Within RPBE//r2SCAN+rVV10, the reaction C2H5* → C2H5(g) (desorption of a radical) at a surface As atom on otherwise clean GaAs(001)-c(4×4)β (a neighbouring As bears nothing, the dimer is the middle one of its block, 1.28 nm² cell) (remark: not checked against measurements) is found to have a desorption energy of 0.67 eV.
The reaction SiH3* → SiH3(g) (desorption of a radical) at a surface Si atom on otherwise H-terminated 4H-SiC(0001) (H on an adjacent Si, 0.98 nm² surface cell) was studied in RPBE//r2SCAN+rVV10 (remark: not checked against measurements), where its desorption energy equals 2.52 eV.